MeSO3H adsorbed on bare RuO2(110), coverage 0.85 per nm², reacted: split into CH3SO3 (on Ru) and H (on O), 1 O-H bond opened by vdW-DF2 => d_min(H_ads-O_surf) 0.98 Å
carbon (C) [Fd-3m, no. 227], Li on a lattice site by HSE06 hybrid DFT (remark: the host's gap may be too narrow) => (+1/0) level relative to the valence band maximum 0.92 eV, (+1/0) level's depth below the conduction band minimum 4.38 eV, (0/−1) level relative to the valence band maximum 2.39 eV, (0/−1) level's depth below the conduction band minimum 2.91 eV, (−1/−2) level relative to the valence band maximum 3.29 eV, (−1/−2) level's depth below the conduction band minimum 2.00 eV
amorphous gallium zinc oxide (1:1 Ga:Zn) with one O replaced by N, at an O site originally bonded to Ga at 1.83 Å, Ga at 1.88 Å, Zn at 1.99 Å by HISS (remark: a learned potential made the glass; not checked against measurements, and a related check on crystals missed; one site in one model) => reaction energy for filling the oxygen vacancy with ½N2 (charge state 0 → -1, Fermi level at the CBM, negative if favorable) -1.62 eV, reaction energy for filling the oxygen vacancy with ½N2 (charge state +2 → -1, Fermi level at the CBM, negative if favorable) -3.58 eV
breakup of surface-bound SiCl3 into surface-bound SiCl2 and Cl fragments on (021)-oriented, Si-terminated C49 TiSi2 (crystal axes chosen so that a < c < b) by harmonic transition-state theory on optB88-vdW//rev-vdW-DF2 (remark: the same calculation in rev-vdW-DF2 missed its lab check on barriers) => log10(k_1/s⁻¹), forward step, T = 200 °C 8.1, log10(k_1/s⁻¹), forward step, T = 300 °C 8.9, log10(k_1/s⁻¹), forward step, T = 400 °C 9.4, log₁₀(k_−1/s⁻¹), reverse step, per site with θ = 1 for each reacting adsorbate, T = 300 °C 4.6
amorphous HfO2 surface with an OH density of 6.7 nm⁻², reaction HexSH → C6H13S* + H* (by S-H scission; HexSH = hexanethiol), 1.19 nm² cell, gas at 10 Pa by transition-state theory on HSE06-D3(BJ)//r²SCAN+rVV10 (remark: r2SCAN+rVV10 missed its lab check on sticking probabilities; one patch of a glass that a learned potential made; other bonds change too; the product can fall back, so it assumes a further step that takes 1 s; with estimated vibrations) => common logarithm of the net per-site reaction rate in s⁻¹ at 150 °C, competition from other reactions ignored -3.1, common logarithm of the net per-site reaction rate in s⁻¹ at 250 °C, competition from other reactions ignored -3.5, common logarithm of the net per-site reaction rate in s⁻¹ at 350 °C, competition from other reactions ignored -5.3, common logarithm of the net per-site reaction rate in s⁻¹ at 450 °C, competition from other reactions ignored -6.6
germanium (Ge) [Fd-3m, no. 227], 60° perfect dislocation, Burgers vector 1/2⟨110⟩, line along ⟨110⟩, glide plane (111), core structure: glide set, with a 5/7 ring and its core atoms paired along the line, dipole array with cores 20 Å apart by r2SCAN meta-GGA (remark: not checked against measurements; the cell has little or no gap, so it may not be converged) => minimum Ge-Ge bond length in the core 2.38 Å, upper limit of the germanium–germanium bond lengths at the core 2.67 Å
aqueous cleavage of the Si-N bond of Si(NH2)3-NHSiH3 (a cluster model of silicon nitride) by H2O2 (keeping its O-O bond), 3 further explicit waters, etchant at 1 mol/L, associative path by LC-ωPBE-D3(BJ)/SMD//B3LYP-D4 (remark: this method missed its lab check; the change with temperature is unreliable; ωB97M-V's Si-N barriers are far below those from measured etch rates) => log10 of the reaction rate per bond in 1/s from the Eyring equation at 80 °C with 1 M etchant 3.4
a-SiO2/a-InGaZnO4 interface with a nearby oxygen vacancy, 3.2 Å into the amorphous SiO2 from interface 1, at a site bonded to 2 Si by HSE06 hybrid DFT (remark: one site in one model) => total spin magnetization in charge state +1 1 μB, d_min(Si–Si) across the vacancy, q = +1 2.84 Å, Hirshfeld spin moment of the Si atom carrying the most spin, charge state +1 0.31 μB
coincidence interface of Si-terminated NiSi2(111) with O-terminated α-quartz SiO2(0001), matched at 7:4 surface cells, rotated by 19.1°, SiO2 strained by 2.4% and 2.4% by DFT (PBEsol) (remark: not checked against measurements; an idealized interface; a lower structure may exist; the partner has distorted; the bare oxygen-rich face may have a lower form) => work of cleavage in NiSi2, interfacial layer retained at the interface 2.81 J/m²
gas-phase negative ion formation via e⁻ + SnBr2I → SnBr2 + I⁻ by ωB97M-V//ωB97X-D3(BJ) (remark: not checked against measurements) => E_th (thermochemical, 0 K) -2.13 eV
hydrogenated amorphous silicon, with 10% H (modelled as H12Si108), reaction Si-Si + H2O → Si-OH + H-Si of one molecule with one Si-Si bond, mean over 3 typical bonds by r²SCAN on r²SCAN+rVV10 geometries (remark: the same calculation in r2SCAN+rVV10 missed its lab check on reaction energies; a learned potential made the glass; some cells of the glass have a lower form; many such bonds gave no path) => energy change on reaction, starting from the free gas and the gas-free glass (negative when favoured) 0.92 eV
an NbOI2-type monolayer of NbOBr2, at +4% strain along the metal-oxygen chain axis with the other axis held, in a form with the cell's two metals shifted opposite ways, on the polar form's lattice by DFT (PBEsol) (remark: not checked against measurements) => energy relative to the polar phase 23.62 meV per 8-atom cell
the aqueous equilibrium [Ga(H2O)6]³⁺ + C2H3N3 ⇌ [Ga(C2H3N3)(H2O)5]³⁺ + H2O, ligand, in any protonation state: 1,2,3-triazole by r²SCAN-D4/SMD//B3LYP-D4 with 12 explicit outer waters (remark: the same calculation in ωB97M-V/SMD missed its lab check; the method's mean absolute error on like measurements is 1.9 log units) => log10 of the stability constant at 25 °C -1.9
gas-phase dissociative ionization e⁻ + Hf(NMe2)3(OEt) → Hf(NMe2)3⁺ + OEt + 2 e⁻ by r²SCAN-D4//ωB97X-D3(BJ) (remark: not checked against measurements; a structure keeps a stray imaginary mode) => E_th (thermochemical, 0 K) 10.27 eV
isolated neutral Li–Fe diatomic system, lowest electronic state found, positive if the Fe end is positive by scalar-relativistic r²SCAN => dipole moment μ at an interatomic distance of 0.3 Å 1.95 D, dipole moment μ at an interatomic distance of 0.35 Å 2.11 D, dipole moment μ at an interatomic distance of 0.4 Å 2.28 D, dipole moment μ at an interatomic distance of 0.45 Å 2.42 D, dipole moment μ at an interatomic distance of 0.5 Å 2.53 D, dipole moment μ at an interatomic distance of 0.6 Å 2.60 D
gas-phase dissociative ionization e⁻ + SiI(NMe2)3 → Si(NMe2)3 + I⁺ + 2 e⁻ by ωB97M-V//ωB97X-D3(BJ) (remark: not checked against measurements) => E_th (thermochemical, 0 K) 13.93 eV
bare non-crystalline InGaZnO4, Zn atom (bonded to 2 C, and to O and Zn of the surface) of intact adsorbed ZnMe2, coverage 0.86 per nm² by PBEsol ΔSCF on r²SCAN+rVV10 geometries (remark: its lab check passed, but had no case like this; one small patch, and a learned potential made the glass; its calibration, in a metal, may not carry over; at best metastable, as a reacted form is lower) => binding energy E_b of the zinc 2p3/2 level with respect to the vacuum level of the surface without adsorbates (calibrated to one measured line) 1027.91 eV
dried amorphous SiO2, with strained, exposed Si and 1.4 free OH per nm², surface Si atom (bonded to 4 O, and to O of the adsorbate; 1.0 Å below the adsorbate-free surface's top heavy atom) beside intact adsorbed H2O2, coverage 0.69 per nm² by r²SCAN ΔSCF on r²SCAN+rVV10 geometries (remark: its lab check passed, but had no case like this; one small patch, and a learned potential made the glass; the surface is metastable, as it has a lower form) => binding energy E_b of the silicon 2p3/2 level with respect to the vacuum level of the surface without adsorbates (calibrated to one measured line) 109.49 eV, Si 2p3/2 core-level shift with respect to the substrate line 0.67 eV, Si 2p3/2 core-level shift excluding final-state screening, relative to the same line of the substrate 0.74 eV, screening component of the substrate-referenced silicon 2p3/2 binding-energy shift -0.07 eV
a-TiO2, one He atom, at one cell's bottleneck, centred 1.77 Å from the nearest atom of the undisturbed glass, closest contact He to O 2.03 Å by r²SCAN on r²SCAN+rVV10 geometries (remark: not checked against measurements; a learned potential made the glass; what the saddle joins is unconfirmed; the barrier is only a lower bound for its path) => E_a for permeation (highest transition state on the easiest route through the glass vs. the free gas) 1.33 eV, activation energy for diffusion, from the most stable site to the top of the easiest path through the glass 1.14 eV
tetragonal (P42/nmc) Hf0.5Zr0.5O2 with Sn on 6.25% of the cation sites and uncompensated vacancies on 3.12% of the O sites, stress-free, one quasi-random Hf15Zr15Sn2O62 cell by HSE06 on r²SCAN+rVV10 geometries (remark: the same calculation in r2SCAN+rVV10 missed its lab check) => relative energy (polar Pca2_1 phase = 0) 27.7 meV per formula unit
polar Pca2₁ Hf0.5Zr0.5O2 with cation-site Y and anion-site F fractions of 6.25% and 3.12% respectively, stress-free, one quasi-random Hf15Zr15Y2O62F2 cell, lowest unconstrained path found for polarization reversal in 32 formula units by DFT-LDA (remark: not checked against measurements) => polarization reversal barrier 47.1 meV per formula unit
SiH2F* → SiH2* + F* on the Si-terminated tetragonal MoSi2(112) surface by harmonic transition-state theory on r²SCAN+rVV10//rev-vdW-DF2 (remark: the same calculation in rev-vdW-DF2 missed its lab check on barriers) => log10(k_1/s⁻¹), forward step, T = 200 °C 3.9, log10(k_1/s⁻¹), forward step, T = 300 °C 5.3, log10(k_1/s⁻¹), forward step, T = 400 °C 6.3, log₁₀(k_−1/s⁻¹), reverse step, per site with θ = 1 for each reacting adsorbate, T = 300 °C 0.7
gaseous Mo(CF3)F5, name: pentafluoro(trifluoromethyl)molybdenum by ωB97X-D3(BJ) => Mo–C distance 2.201 Å, min. Mo-F distance (centre to ligand) 1.814 Å, max. central atom-ligand distance d(Mo-F) 1.831 Å, minimum bond angle θ(C–Mo–F) 74 °, largest ∠C–Mo–F 131 °, smallest F–Mo–F valence angle 81 °
Pd5ZnP [P4/mmm] by r²SCAN with spin–orbit coupling (remark: not checked against measurements) => G/A (ballistic) across (001) 0.547 ×10¹⁵ S/m², G/A (ballistic) across (100) 0.414 ×10¹⁵ S/m², G/A (ballistic) across (110) 0.455 ×10¹⁵ S/m², G/A (ballistic) across (101) 0.481 ×10¹⁵ S/m², G/A (ballistic) across (111) 0.481 ×10¹⁵ S/m², direction-averaged specific Sharvin conductance 0.489 ×10¹⁵ S/m²
indium arsenide (InAs) [F-43m, no. 216], antiphase boundary with (110) as its boundary plane, after sliding sideways from the ideal structure, repeated every 30 Å by HSE06 on r²SCAN geometries (remark: not checked against measurements; the cell has little or no gap) => calculated bandgap narrowing 0.308 eV, ΔE_VBM (E_VBM minus that of the perfect crystal) 0.306 eV, conduction band minimum relative to that of the pristine bulk -0.002 eV, calculated bandgap of the fault-free crystal 0.345 eV
Cu on W's site in amorphous W4N, mean over sites by RPBE on r²SCAN geometries (remark: not checked against measurements; a learned potential made the glass) => site-substitution energy against elemental bulk Cu and W 0.60 eV
A-lanthanum oxide, substitutional Er on the La site by DD-RSH-CAM (remark: r2SCAN misplaces the host's 4f levels; the host's gap may be too wide; the carriers may be the host's own) => (0/−1) level relative to the valence band maximum 5.66 eV, (0/−1) level's depth below the conduction band minimum 0.62 eV
wurtzite-type Al0.75Sc0.25N with yttrium substituted on 8.33% of the cation sites, (0001) film at 0% biaxial strain, one quasi-random Al32Sc12Y4N48 cell, single domain by DFT-LDA (remark: not checked against measurements) => elastic stiffness coefficient c11 (Voigt notation) 290 GPa, elastic stiffness coefficient c12 (Voigt notation) 156 GPa, elastic stiffness coefficient c13 (Voigt notation) 135 GPa, elastic stiffness coefficient c33 (Voigt notation) 208 GPa, elastic stiffness coefficient c44 (Voigt notation) 94 GPa
hydroxylated α-Al2O3(0001), with 15.3 bridging OH per nm², S atom (in CH3O3S; bonded to 3 O and C; accepting 2 H bonds from O) of the adsorbed product of the step OH* + MeSO3H → O3SMe* + H2O, coverage 0.73 per nm² by PBEsol ΔSCF on r²SCAN+rVV10 geometries (remark: not checked against measurements; the product may have lower forms) => S 2p3/2 BE shift relative to S coordinated to 3 O and one C in methanesulfonic acid (MSA) vapor -2.14 eV
a-Si3N4 with 4.3 NH2/nm² and 4.3 NH/nm², MoCl5 adsorbed on a full inhibitor layer of trichloro(propyl)silane (bound by Si(nPr)Cl3 + H* → SiC3H7Cl2* + HCl; 2.6 per nm²), 1.16 nm² cell by transition-state theory on optB88-vdW//r²SCAN+rVV10 (remark: not checked against measurements; one patch of a glass that a learned potential made; the slab has a lower form; with estimated vibrations) => activation energy of non-dissociative desorption at 400 °C (Arrhenius) 0.81 eV, log10 k_des (k_des in s⁻¹) for desorption of the intact molecule at 250 °C 8.7, log10 k_des (k_des in s⁻¹) for desorption of the intact molecule at 400 °C 10.5, log10 k_des (k_des in s⁻¹) for desorption of the intact molecule at 550 °C 11.6
gas-phase reaction GeCl3(NMe2) → GeCl3 + NMe2 by a collision-limit estimate on PBE0-D3(BJ) (remark: not checked against measurements) => log10(k∞,max/s⁻¹) at 200 °C -11.6, log10(k∞,max/s⁻¹) at 300 °C -6.2, log10(k∞,max/s⁻¹) at 400 °C -2.3
Pd [Fm-3m], H migration by the interstitial mechanism, no tunneling by PBEsol + harmonic transition-state theory on rescaled r²SCAN geometries and vibrations (remark: the same calculation in r2SCAN missed its lab check on activation energies; run without spin, though r2SCAN would give the crystal moments) => log₁₀[D(100 °C)/(m² s⁻¹)] -12.0, log₁₀[D(400 °C)/(m² s⁻¹)] -9.8, log₁₀[D(800 °C)/(m² s⁻¹)] -8.9, activation energy for diffusion from the Arrhenius slope at 400 °C 0.34 eV, base-10 logarithm of the Arrhenius prefactor for diffusion in m²/s at 400 °C -7.3